When Na2Pd3Si5 in Ibam is calculated with DFT-r2SCAN, the N_Si,p(EF) is 0.188 per eV per atom of any kind.

When La2Rh3Si5 in Ibam is calculated with DFT-r2SCAN, the N_Si,p(EF) is 0.160 per eV per atom of any kind.

When CaPtSi3 in I4mm is calculated with DFT-r2SCAN, the N_Si,p(EF) is 0.168 per eV per atom of any kind.